crystal  case  theory  remark  result
reaction Rh(CH2CHCHCH2)(Cp)* + O* → Rh(CH2CHCHCH)(Cp)* + OH* on Rh(111) precovered with 10.2 O per nm²  1.57 nm² cell  rev-vdW-DF2  this method missed its lab check on clean surfaces' barriers; an adsorbate's ring lies on the surface, and has nearly left its metal; only an estimate, as no saddle converged  reaction barrier referenced to the separately adsorbed reactants 1.59 eV
Ni(CH2CHCH2)2* + H* → Ni(CH2CHCH2)* + CH3CHCH2* on Ni/Si-terminated NiSi(111) with 2.6 H·nm⁻² preadsorbed  1.16 nm² cell  rev-vdW-DF2  this method missed its lab check on clean surfaces' barriers; the layer rearranges into a higher form than its reference, and a lower one may exist  reaction barrier referenced to the separately adsorbed reactants 0.62 eV; transition-state energy relative to that on the clean surface, both referenced to the gas phase 0.40 eV
the reaction TiBr4* + SiH3* → TiBr3* + SiH3Br* on Si/Ti-terminated C54-TiSi2(131) (axes a < b < c)  -  r2SCAN+rVV10//rev-vdW-DF2  the same calculation in rev-vdW-DF2 missed its lab check; a lower path, on which other bonds change too, may exist  reaction barrier referenced to the separately adsorbed reactants 1.26 eV
Langmuir–Hinshelwood step ZrCpCl3* + AlI2* → ZrCpCl2* + AlClI2* on D0_23-type ZrAl3(110) with Al termination  -  RPBE//rev-vdW-DF2  -  reaction barrier referenced to the separately adsorbed reactants 0.46 eV
reaction Ir(CH2CHCH2)3* + O* → Ir(CH2CHCH2)2(CH2CHCH)* + OH* on the Ir(100) surface  -  rev-vdW-DF2  this method missed its lab check; a lower path, on which other bonds change too, may exist  reaction barrier referenced to the separately adsorbed reactants 0.33 eV
reaction SiCl* + H* → HCl* + Si* on Ni-terminated δ-Ni2Si(100) (axes b < a < c) precovered with 15.3 Si per nm²  1.05 nm² cell  optB88-vdW//rev-vdW-DF2  the same calculation in rev-vdW-DF2 missed its lab check on clean surfaces' barriers; the surface itself rearranges; the barrier may be too high, as the path starts above the reactants' lowest state  reaction barrier referenced to the separately adsorbed reactants 1.83 eV
reaction of surface-bound HfBr2 with one hydrogen adatom to yield HfBr and HBr, both adsorbed, on the Si-terminated (210) face of HfSi (b axis shortest, a axis longest)  -  RPBE//rev-vdW-DF2  the saddle is mainly another motion than the bond's breaking  reaction barrier referenced to the separately adsorbed reactants 2.42 eV
reaction Ru(MeCp)2* + H* → Ru(MeCp)* + MeCpH* on Ru(0001) precovered with 10.1 H per nm²  1.59 nm² cell, MeCpH: 1-methylcyclopentadiene  optB88-vdW//rev-vdW-DF2  the same calculation in rev-vdW-DF2 missed its lab check on clean surfaces' barriers; the search may have missed a lower arrangement of the layer; the path may rise further; only an estimate, as no saddle converged  reaction barrier referenced to the separately adsorbed reactants 1.16 eV